{"formula": "indium gallium oxide (amorphous, 3 In per 1 Ga)", "case": "O atom (bonded to 3 In and 1 Ga; 3.72 Å from the defect) at interstitial H (charge -1; as a hydroxyl; nearest metals In at 2.5 Å, In at 2.7 Å, In at 2.7 Å, In at 2.7 Å and In at 2.8 Å)", "xc": "LAK on r2SCAN geometries", "remark": "such values missed their lab check; a learned potential made the glass; it may ionize in a larger cell; metals trap two of the electrons, and in HSE06 such forms are almost never as stable as charge +1", "C_Q(¹⁷O) [MHz]": 2.36}
{"formula": "a regular Zn-O bond near the interface of amorphous HfO2 on amorphous In3GaZn2O8", "case": "0.4 Å into the amorphous HfO2 from interface 2, total charge 0, reaction: Zn-O + H2 → Zn-H + H-O", "xc": "RPBE + transition-state theory with a kT/h prefactor", "remark": "one path at one site in one model; the bonds that change differ from those named; not checked against measurements", "decadic logarithm of the forward rate constant in 1/s, corrected for zero-point energy, at 125 °C": 4.3, "decadic logarithm of the forward rate constant in 1/s, corrected for zero-point energy, at 400 °C": 8.0, "log10 k_−1 (k_−1 in s⁻¹, reverse step, ZPE-corrected) at 125 °C": 6.3, "log10 k_−1 (k_−1 in s⁻¹, reverse step, ZPE-corrected) at 400 °C": 9.2}
{"formula": "the reaction CHC(O)CF2O* → CHC(CF2)O* + O* on Cu(111)", "xc": "rev-vdW-DF2", "remark": "not checked against measurements", "reaction energy for separately adsorbed reactants and products [eV]": 1.33}
{"formula": "an isolated pair of neutral P and Cl atoms", "case": "lowest electronic state found, the interaction energy over the bare nuclei's repulsion", "xc": "scalar-relativistic r2SCAN", "remark": "not checked against measurements", "screening function at an interatomic distance of 0.45 Å": 0.107, "screening function at an interatomic distance of 0.5 Å": 0.0879, "screening function at an interatomic distance of 0.6 Å": 0.0622, "screening function at an interatomic distance of 0.7 Å": 0.0463, "screening function at an interatomic distance of 0.8 Å": 0.0356, "screening function at an interatomic distance of 0.9 Å": 0.0271}